formula  space group  theory  result
Ti4PdInC2  P-6m2  PET-OMAD-S (machine-learned potential)  VRH shear modulus G 70.96 GPa; Young's modulus E in the Hill approximation 183.4 GPa; second-order elastic constant C11 268.4 GPa; second-order elastic constant C12 87.41 GPa; second-order elastic constant C13 86.27 GPa; second-order elastic constant C33 266.4 GPa
CaMgPd2Ga2  P-3m1  PET-OMAD-S (machine-learned potential)  VRH shear modulus G 27.36 GPa; Young's modulus E in the Hill approximation 72.18 GPa; second-order elastic constant C11 148.1 GPa; second-order elastic constant C12 69.84 GPa; second-order elastic constant C13 44.66 GPa; second-order elastic constant C33 61.31 GPa
In7P5As2  R3m  DFT (PBEsol)  VRH shear modulus G 30.18 GPa; Young's modulus E in the Hill approximation 78.08 GPa; second-order elastic constant C11 109.8 GPa; second-order elastic constant C12 43.38 GPa; second-order elastic constant C13 35.95 GPa; second-order elastic constant C33 117.0 GPa
CaLa2CuAl3Ge2  Amm2  PET-OMat-S (machine-learned potential)  VRH shear modulus G 37.64 GPa; Young's modulus E in the Hill approximation 94.37 GPa; VRH Poisson's ratio 0.253; polycrystalline longitudinal elastic wave velocity vl 4.732 km s⁻¹; speed of sound (shear waves, polycrystal) 2.720 km s⁻¹; Debye temperature from elastic constants 320.8 K
WMoNiAl  F-43m  HSE06 hybrid DFT  VRH shear modulus G 69.41 GPa; Young's modulus E in the Hill approximation 188.9 GPa; second-order elastic constant C11 271.5 GPa; second-order elastic constant C12 203.9 GPa; second-order elastic constant C44 111.9 GPa; VRH Poisson's ratio 0.361
Li3SbSe2Te2  Cmm2  MACE-MPA-0 (machine-learned potential)  VRH shear modulus G 3.73 GPa; Young's modulus E in the Hill approximation 9.58 GPa; VRH Poisson's ratio 0.284; polycrystalline longitudinal elastic wave velocity vl 1.969 km s⁻¹; speed of sound (shear waves, polycrystal) 1.082 km s⁻¹; Debye temperature from elastic constants 108.6 K
ordered In0.2Ga0.8Sb  Imm2  PET-OMAD-S (machine-learned potential)  VRH shear modulus G 24.16 GPa; Young's modulus E in the Hill approximation 61.68 GPa; VRH Poisson's ratio 0.277; Vickers hardness (empirical model) 3.648 GPa; polycrystalline longitudinal elastic wave velocity vl 3.733 km s⁻¹; speed of sound (shear waves, polycrystal) 2.075 km s⁻¹
SrGaAlS4  P4/nbm  PET-MAD-S 1.6 (machine-learned potential)  VRH shear modulus G 23.79 GPa; Young's modulus E in the Hill approximation 59.44 GPa; second-order elastic constant C11 61.37 GPa; second-order elastic constant C12 23.14 GPa; second-order elastic constant C13 19.56 GPa; second-order elastic constant C33 120.4 GPa
ScPdP  F-43m  PET-OMat-S (machine-learned potential)  VRH shear modulus G 44.12 GPa; Young's modulus E in the Hill approximation 116.5 GPa; second-order elastic constant C11 139.8 GPa; second-order elastic constant C12 92.01 GPa; second-order elastic constant C44 66.41 GPa; VRH Poisson's ratio 0.320
Ni4CuAgAl6  C2/m  PET-OMat-S (machine-learned potential)  VRH shear modulus G 56.10 GPa; Young's modulus E in the Hill approximation 148.6 GPa; ω_max(Γ) of the simulation cell 368.3 cm-1; formation energy referenced to the Cmmm phases of Ni2CuAl3 and Ni2AgAl3 7.864 meV per atom; VRH Poisson's ratio 0.325; polycrystalline longitudinal elastic wave velocity vl 5.956 km s⁻¹
Y2VAsO8  I-4m2  PET-OMAD-S (machine-learned potential)  VRH shear modulus G 53.41 GPa; Young's modulus E in the Hill approximation 141.3 GPa; second-order elastic constant C11 236.1 GPa; second-order elastic constant C12 46.00 GPa; second-order elastic constant C13 87.21 GPa; second-order elastic constant C33 308.2 GPa
Cd3Hg2Se2Te3  R3m  DFT (PBEsol)  VRH shear modulus G 14.15 GPa; Young's modulus E in the Hill approximation 38.42 GPa; second-order elastic constant C11 68.29 GPa; second-order elastic constant C12 35.59 GPa; second-order elastic constant C13 31.03 GPa; second-order elastic constant C33 71.63 GPa
ordered Zn0.25Cd0.75Te  R3m  PET-OMAD-S+D3(BJ) (machine-learned potential)  VRH shear modulus G 14.85 GPa; Young's modulus E in the Hill approximation 40.27 GPa; second-order elastic constant C11 68.95 GPa; second-order elastic constant C12 34.96 GPa; second-order elastic constant C13 33.18 GPa; second-order elastic constant C33 79.15 GPa
TiSi3O8  Pmmm  DFT (PBEsol)  VRH shear modulus G 169.4 GPa; Young's modulus E in the Hill approximation 419.7 GPa; VRH Poisson's ratio 0.239; polycrystalline longitudinal elastic wave velocity vl 10.82 km s⁻¹; speed of sound (shear waves, polycrystal) 6.336 km s⁻¹
Pt2Zn2Ga  P-3m1  SevenNet-0 (machine-learned potential)  VRH shear modulus G 21.31 GPa; Young's modulus E in the Hill approximation 60.38 GPa; second-order elastic constant C11 150.5 GPa; second-order elastic constant C12 103.9 GPa; second-order elastic constant C13 98.09 GPa; second-order elastic constant C33 188.2 GPa
Cd2MgS2Te  P3m1  PET-OMAD-S (machine-learned potential)  VRH shear modulus G 14.81 GPa; Young's modulus E in the Hill approximation 40.37 GPa; second-order elastic constant C11 73.69 GPa; second-order elastic constant C12 39.90 GPa; second-order elastic constant C13 34.13 GPa; second-order elastic constant C33 79.24 GPa